Simulation summary

At the LAK on r²SCAN geometries level, an O atom (bonded to 3 In and 1 Zn at 2.04 to 2.40 Å) in amorphous In-Ga-Zn oxide (In:Ga:Zn = 2:1:2) (defect-free, quenched sample 4) (remark: such values missed their lab check; a learned potential made the glass; the sign means little, as η is near 1) shows a nuclear quadrupole coupling constant C_Q of ¹⁷O of -3.06 MHz. According to optB88-vdW//r²SCAN+rVV10, the reaction Ru(tmm)(CO)3 → Ru(tmm)(CO)3* (between the inhibitors; Ru(tmm)(CO)3 = tricarbonyl(trimethylenemethane)ruthenium) at a full inhibitor layer of (dimethylamino)trimethylsilane (bound by SiMe3(NMe2) → SiC5H14N* + ½ H2; 2.0 per nm²) on clean W(110) (1.48 nm² supercell) (remark: not checked against measurements) has a ΔE, separated reactants → adsorbed products of -1.78 eV. According to harmonic transition-state theory on optB88-vdW//rev-vdW-DF2, CCOH* dissociation to CCO* + H* at the (211) surface of iridium (remark: the same calculation in rev-vdW-DF2 missed its lab check on barriers) has a decadic logarithm of the forward rate coefficient in s⁻¹ at 200 °C of 3.0, a decadic logarithm of the forward rate coefficient in s⁻¹ at 300 °C of 4.8, a decadic logarithm of the forward rate coefficient in s⁻¹ at 400 °C of 6.0 and a log10 of the backward rate constant in site⁻¹ s⁻¹ at 300 °C and unit coverages of 1.9. According to r2SCAN, a Zn atom (bonded to 4 O; 3.65 Å from the defect) at an O vacancy holding one H (charge -1; as H on metal; the missing O was bonded to 3 Ga; nearest metals Ga at 1.6 Å, Ga at 1.8 Å, Ga at 2.1 Å, Ga at 3.4 Å and Ga at 3.6 Å) in amorphous phase of In-Ga-Zn-O with 1:3:2 cation stoichiometry (remark: such values missed their lab check; a learned potential made the glass; metals trap two of the electrons, and in HSE06 such forms are almost never as stable as charge +1) has a ⁶⁷Zn quadrupolar coupling constant C_Q of 19.3 MHz and an asymmetry ηQ of the quadrupole coupling tensor of 0.87. At the r2SCAN level, an O atom (bonded to 2 In and 2 Ga; 2.64 Å from the defect) at interstitial H (charge -1; as a hydroxyl; nearest metals Zn at 2.3 Å, Ga at 2.5 Å, In at 2.7 Å, In at 2.7 Å and In at 2.7 Å) in amorphous phase of In-Ga-Zn-O with 3:2:1 cation stoichiometry (remark: not checked against measurements; a learned potential made the glass; it may ionize in a larger cell; metals trap two of the electrons, and in HSE06 such forms are almost never as stable as charge +1; includes a lasting rearrangement of the glass; without the cell's charged background, about 0.2 eV higher per unit of positive charge; with the core hole its sign may differ) shows an initial-state O 1s core-level binding energy shift relative to the O average in the defect-free film of 0.45 eV and a ΔEB(O 1s, initial state) with respect to the same site in the defect-free cell of 0.07 eV. At the PBEsol (partly with r²SCAN force constants) + T-matrix and Boltzmann transport level, a Cd_{Al} center in w-aluminum nitride (charge state -1, free-carrier scattering neglected, defect concentration 1 × 10²⁰ cm⁻³, T = 300 K, RTA) (remark: the same calculation in r2SCAN missed its lab check on dopants that give free carriers; the defect's scattering is probably a little low; from a small supercell, whose images affect the defect strongly) shows an upper cutoff frequency for 50% of the cumulative phonon thermal conductivity of 6.2 THz and a phonon mean free path ℓ at which the normalised accumulated κ is 50% of 59 nm. At the rev-vdW-DF2 level, CH₃CH(CH₃)NH₂ adsorbed on θ-CuAl₂(001) with Al termination (remark: this method missed its lab check on binding energies) shows an adsorption free energy in the harmonic approximation at 200 °C and 10 Pa of 0.12 eV, an adsorption free energy in the harmonic approximation at 300 °C and 10 Pa of 0.38 eV and an adsorption free energy in the harmonic approximation at 400 °C and 10 Pa of 0.63 eV. According to optB88-vdW//rev-vdW-DF2, an adlayer of iPr-amd on Co/Si-terminated CoSi2(110) (1.62 nm² cell, iPr-amd: N,N'-diisopropylacetamidinate) (remark: not checked against measurements) has an adlayer formation energy per adsorbate at 0.6 nm⁻², from CH₄(g), NH₃(g) and H₂(g) of 4.86 eV, an adlayer formation energy per adsorbate at 1.2 nm⁻², from CH₄(g), NH₃(g) and H₂(g) of 4.88 eV and an adlayer formation energy per adsorbate at 1.9 nm⁻², from CH₄(g), NH₃(g) and H₂(g) of 5.33 eV. At the PBEsol level, iron interstitial migration in zinc-blende silicon carbide (path: the lowest for long-range travel, charge 0) (remark: not checked against measurements) shows a lowest principal value of the elastic dipole difference, saddle point minus orientation-averaged ground state (positive = expansive) of -7.1 eV, an intermediate principal value of the saddle-point elastic dipole tensor relative to the orientation-averaged ground state (positive = expansive) of 6.7 eV and a largest principal value of the saddle-point elastic dipole tensor relative to the orientationally averaged ground-state dipole tensor (positive for lattice expansion) of 20.8 eV. At the RPBE//rev-vdW-DF2 level, the reaction Ni(Me-amd)* → Ni* + Me-amd* on Al/Ni-terminated NiAl(110) precovered with 12.8 Al per nm² (0.94 nm² cell, Me-amd: N,N'-dimethylacetamidinate) (remark: the surface itself rearranges; the top lies below the separated reactants or products) shows a transition-state energy relative to the adsorbed reactant of 0.15 eV, a reverse reaction barrier with respect to separately adsorbed products of -0.07 eV and a ΔETS relative to the clean surface (gas-phase reference for both) of -2.60 eV. At the transition-state theory on rev-vdW-DF2//r²SCAN+rVV10 level, the reaction HfCp(NMe2)3 → C11H22HfN3* + H* (by C-H scission; HfCp(NMe2)3 = (cyclopentadienyl)tris(dimethylamido)hafnium) at a full inhibitor layer of acetic acid (bound by AcOH → C2H3O2* + ½ H2; 6.7 per nm²) on clean Cu(111) (lateral cell area 1.48 nm², under 10 Pa of gas) (remark: not checked against measurements; a product has no bond to the surface, and might desorb; the inhibitors move aside, over an unknown barrier; with estimated vibrations) shows a log10 of the reverse rate constant in s⁻¹ at 250 °C of 3.3. According to PBEsol (partly with r²SCAN force constants) + T-matrix and Boltzmann transport, an In_{Ga} center in monoclinic gallia (Ga(oct) site, charge state 0, [defect] = 1 × 10²⁰ cm⁻³) (remark: the same calculation in r2SCAN missed its lab check) has a mean defect-induced phonon scattering rate at 1.5 THz of 0.95 ns⁻¹, a mean defect-induced phonon scattering rate at 2 THz of 4.9 ns⁻¹, a mean defect-induced phonon scattering rate at 3 THz of 48 ns⁻¹, a mean defect-induced phonon scattering rate at 4 THz of 41 ns⁻¹ and a mean defect-induced phonon scattering rate at 6 THz of 30 ns⁻¹. According to r²SCAN+rVV10, a shorted capacitor of tetragonal (P4mm) BaTiO3 (001) between RuO2-ended SrRuO3(001) electrodes (17 cation planes thick, ending in BaO, cubic perovskite SrRuO3 strained to fit the film, abrupt single-domain model, with Sr in place of all the outermost cations at its top interface, polarized toward the top interface, planes counted from the interface that the polarization points away from) (remark: not checked against measurements) has an out-of-plane polar cation–anion displacement in cation layer 13 of 0.07 Å, an out-of-plane polar cation–anion displacement in cation layer 14 of 0.09 Å, an out-of-plane polar cation–anion displacement in cation layer 15 of 0.07 Å, an out-of-plane polar cation–anion displacement in cation layer 16 of 0.05 Å and an out-of-plane polar cation–anion displacement in cation layer 17 of 0.07 Å. According to scalar-relativistic ωB97M-V, the helium–cesium neutral-atom pair in isolation (pair energy minus the sum of the isolated-atom energies, lowest state found) (remark: not checked against measurements) has an interatomic potential at 0.8 Å of 71.01 eV, an interatomic potential at 0.9 Å of 47.79 eV, an interatomic potential at 1 Å of 33.32 eV, an interatomic potential at 1.1 Å of 23.92 eV, an interatomic potential at 1.2 Å of 17.50 eV and an interatomic potential at 1.3 Å of 12.91 eV. At the ωB97X-D3(BJ) level, the gas-phase insertion SiH2I2 + SiCl2 → SiH2ISiCl2I shows a r_Si–I (broken bond, product geometry) of 3.85 Å, a Si-I Mayer BO (cleaved bond, product) of 0.03, a Si-Si distance (new bond in the product) of 2.31 Å, a Si-Si Mayer bond order (new bond in the product) of 0.91, a distance between the newly bonded Si and I atoms in the product of 2.40 Å and a Mayer bond order of the product's new silicon–iodine bond of 1.21. At the r²SCAN + spin-orbit coupling level, ScPtP (space group Pnma) (r2SCAN structure, axes b < a < c) (remark: its Fermi surface is small, so slight doping could change this greatly) shows an areal ballistic conductance for transport normal to the (111) plane of 0.0441 ×10¹⁵ S/m². At the transition-state theory on HSE06-D3(BJ)//r²SCAN+rVV10 level, the reaction Si-H* + HfCp(OMe)3 → Si-OMe* + HfH(C5H5)(OMe)2 (HfCp(OMe)3 = (cyclopentadienyl)trimethoxohafnium) on Si(100) (2×1) reconstructed surface with every dimer atom capped by one H (lateral cell area 1.18 nm², under 10 Pa of gas) (remark: r2SCAN+rVV10 missed its lab check on sticking probabilities; the saddle covers only part of the step) shows an Arrhenius activation energy at 250 °C, relative to the adsorbed state of 0.70 eV, a log10 k_fwd (k_fwd in s⁻¹, adsorbed reactant) at 250 °C of 4.7, a log10 of the reverse rate constant in s⁻¹ at 250 °C of 9.6 and a base-10 logarithm of the reactive sticking coefficient, 250 °C of -9.0. According to ωB97X-D3(BJ), the reactant complex of the gas-phase reaction HF + Si(OH)3(Si(OH)3) → SiH(OH)3 + SiF(OH)3 (singlet; second reactant: a molecular model of an oxygen vacancy, which is an Si-Si bond; surface modeled: silica) has a Si–F separation for the bond created by the reaction of 3.54 Å and a silicon-fluorine bond order from Mayer analysis for the bond that the reaction forms of 0.02. According to transition-state theory with Eckart tunneling on CCSD(T)//ωB97X-D3(BJ), the homogeneous gas reaction SiHCl₃ + SiF₂ → SiHF₂SiCl₃ (bond insertion) (remark: the same calculation in ωB97M-V missed its lab check on rates; may be far slower at low pressure) has a base-10 logarithm of the limiting high-pressure rate constant k∞ in cm³ molecule⁻¹ s⁻¹ at 100 °C of -32.0, a base-10 logarithm of the limiting high-pressure rate constant k∞ in cm³ molecule⁻¹ s⁻¹ at 200 °C of -28.3, a base-10 logarithm of the limiting high-pressure rate constant k∞ in cm³ molecule⁻¹ s⁻¹ at 300 °C of -25.8 and a base-10 logarithm of the limiting high-pressure rate constant k∞ in cm³ molecule⁻¹ s⁻¹ at 400 °C of -24.1. At the LAK on r²SCAN geometries level, an O atom (bonded to 2 In and 1 Ga; 3.84 Å from the defect) at interstitial H (charge -1; as a hydroxyl; nearest metals Zn at 2.5 Å, Zn at 2.5 Å, Zn at 2.6 Å, In at 2.7 Å and In at 2.7 Å) in amorphous In-Ga-Zn oxide (In:Ga:Zn = 2:1:3) (remark: such values missed their lab check; a learned potential made the glass; metals trap two of the electrons, and in HSE06 such forms are almost never as stable as charge +1; includes a lasting rearrangement of the glass; the sign means little, as η is near 1) shows a nuclear quadrupole coupling constant C_Q of ¹⁷O of 4.33 MHz. At the ωB97X-D3(BJ) level, gaseous TaF5(PH3)⁻ (doublet, anion of: pentafluoro(phosphine)tantalum) shows a zero-point vibrational energy of 0.988 eV. According to r²SCAN+rVV10, one H2 molecule in organosilicate glass (SiCOH) with CH3/Si = 1/3 (Si₃₀C₁₀O₅₅H₃₀ model) (lowest-energy interstitial site of one cell, centre 2.82 Å from the nearest pristine host atom, shortest nonbonded contact H···H 2.76 Å, static configuration) (remark: the glass is a bond-switching model) has a highest harmonic frequency of the guest (host atoms fixed) of 4350 cm-1, a rigid-host harmonic frequency ω of guest mode 2 (in descending order of frequency) of 270 cm-1, a 3rd highest guest harmonic frequency in the frozen-host approximation of 220 cm-1, a harmonic vibrational frequency of the guest's 4th highest mode with the glass atoms frozen of 190 cm-1 and a harmonic vibrational frequency of the guest's 5th highest mode with the glass atoms frozen of 150 cm-1. At the RPBE//rev-vdW-DF2 level, CoBr₂ (cobalt dibromide) (space group #164) (remark: not checked against measurements; open d shells are described poorly without a U) shows a Gibbs formation energy at 200 °C under 1 bar Br₂, from solid Co, harmonic phonons of -0.067 eV/atom, a Gibbs formation energy at 300 °C under 1 bar Br₂, from solid Co, harmonic phonons of -0.018 eV/atom and a Gibbs formation energy at 400 °C under 1 bar Br₂, from solid Co, harmonic phonons of 0.030 eV/atom. At the r²SCAN+rVV10 level, the reaction Si-C + H2S → Si-SH + H-C of one molecule with one Si-C bond in hydrogenated amorphous silicon carbonitride (SiCN:H) with 39% H (modelled as Si36N22C28H54) (at one 1.9 Å bond picked as typical, with the attacked Si bonded to 1 N and 3 C, and the leaving C to 1 H and 3 Si at angles of 104°, 110° and 121° to the bond, at the transition state) (remark: the glass is a bond-switching model) shows a Bader charge on the attacked Si atom of 2.73 e, a net atomic charge of the leaving C from Bader analysis of -1.68 e, a Bader charge on the S atom of the molecule of -0.47 e and a Bader effective charge of the H atom that undergoes transfer of 0.08 e.